Simulation summary

With GGA-PBEsol, we obtain for Rh on W's site at the 1/2⟨111⟩ 71° mixed dislocation in W (space group Im-3m) (Burgers vector 1/2⟨111⟩, line along ⟨111⟩, glide plane (110), one defect per 8.2 Å of line) a shortest interatomic distance to Rh at the core of 2.48 angstrom, a q_Löwdin(Rh) at the dislocation core of 0.22 e, a distance of the lowest-energy site from the dislocation core centre of 1.3 angstrom and an excess Voronoi volume of its most stable site in the clean dislocation core of -3.1 %.